First-principles data

When a (001)-oriented BeReTi2 surface (space group #51) (slab: large) is calculated with r²SCAN, the DFT-r2SCAN adsorption energy of atomic chlorine is -2.72 eV, the OH adsorption energy using the regularized-restored SCAN (r²SCAN) functional is -2.49 eV and the atomic chlorine adsorption energy minus OH adsorption energy from the r²SCAN meta-GGA is -0.23 eV.

When the (0001) surface of Mg13Cu15Be5 (space group P3m1) (slab: large) is calculated with r²SCAN, the DFT-r2SCAN adsorption energy of atomic chlorine is -1.99 eV, the OH adsorption energy using the regularized-restored SCAN (r²SCAN) functional is -1.90 eV and the atomic chlorine adsorption energy minus OH adsorption energy from the r²SCAN meta-GGA is -0.08 eV.

We ran r²SCAN on η2-AlCu (remark: −1.52 eV and −1.93 eV on other faces) and found that its DFT-r2SCAN adsorption energy of atomic chlorine is -1.64 eV.

We ran r²SCAN on the (0001) surface of Ni12Cu2Al13Ge2 (space group P-3m1) and found that its DFT-r2SCAN adsorption energy of atomic chlorine is -0.34 eV.